According to a thermal average over PBEsol's bands (fitted to HSE06's, with spin-orbit coupling), Cd3BeS4 [I-42m] has a hole conductivity effective mass (HSE06 bands) of 0.971 m0.
At the GGA-PBEsol level, the (100) surface of Sr₂Au₃Bi [P2₁/m] shows an E_surf of 0.7 J/m².
According to G0W0 with spin-orbit coupling, TlLuS₂ [R3̄m] has a calculated E_gap of 1.9 eV.
According to DD-RSH-CAM with spin-orbit coupling, Zn2SeS [P-4m2] has a calculated DD-RSH-CAM minimum direct gap minus fundamental gap of 0.00 eV.
According to r²SCAN, La₆FeSn₂ [Fm3̄m] has a crystallographic density Dx of 6.73 g/cc, a ΔE vs. competing phases of 30 meV atom⁻¹, a cohesive energy of 4.33 eV/atom and a density of states at the Fermi level of 0.66 per eV per atom.
According to AMSET without the carriers' screening of phonons (r2SCAN's bands fitted to HSE06's, with spin-orbit coupling), Cu₂ZnGeSe₂S₂ [Pmn2₁] has a μn at 600 K from AMSET of 207 cm2/V·s, a peak n-type thermoelectric power factor S²σ at 600 K from AMSET of 6.8 μW/(cm K²), an AMSET-predicted Seebeck coefficient α at 600 K for 10¹⁹ cm⁻³ electron doping of -184 μV/K, a peak dimensionless figure of merit for electron carriers at 600 K with an assumed phonon thermal conductivity κph of 0.33, an AMSET electron mobility along the second-best axis at 600 K of 214 cm2/V·s and a polar optical phonon scattering rate of electrons in the pure crystal at 600 K of 37.5 per ps.
At the r2SCAN+rVV10, with independent particles level, Bi₈Se₇ [P3̄m1] shows a k (film, λ = 193 nm) of 1.36 and a film RI at 193 nm of 0.83.
At the r²SCAN level, Sc₄TiN₄ [I4/m] shows a shear modulus μ of 124 GPa and an E of 301 GPa.
At the r²SCAN level, BaPt₅Ge₂ [Immm] shows a volume of 18 A^3/atom.
According to r²SCAN, Ga3Ge [Fm-3m] has a volume of 18 A^3/atom.
According to r²SCAN, Tb₂PdO₄ [P2₁/c] (remark: 4f moments left out) has a total magnetic moment per atom of 0.0 μ_B/atom.
According to r²SCAN, the (110) surface of MgIrSb [F4̄3m] has an E_surf of 1.0 J/m².
At the r²SCAN level, HfHg₆ [P4/mmm] shows a crystallographic density Dx of 14.26 g/cc, a ΔE vs. competing phases of 113 meV atom⁻¹, a cohesive energy of 1.23 eV/atom and a density of states at the Fermi level of 0.38 per eV per atom.
According to r²SCAN, the (100) surface of Sc₄O₅ [I4/m] has an E_surf of 1.4 J/m².
According to HSE06 with spin-orbit coupling where it matters, over all directions, Si₂Se [Cmcm] has an electron effective mass of 0.32 m0.
At the r²SCAN level, LuAgTe₂ [P3m1] shows a volume of 31 A^3/atom.